Calculated properties

α-Ga2O3 (R-3c) with W on 3.12% of the Ga sites (1.3×10²¹ cm⁻³), periodic array of neutral dopants, at the undoped r2SCAN lattice, a competing form, site symmetry 3; r²SCAN (remark: not checked against measurements); ΔE relative to the preferred form with site symmetry 3: 1.63 eV; average W nearest-neighbor distance: 2.050 Å; shortest nearest-neighbour bond length at the tungsten atom: 2.016 Å; maximum nearest-neighbour distance of W: 2.084 Å; W displacement from the substitutional site: 0.05 Å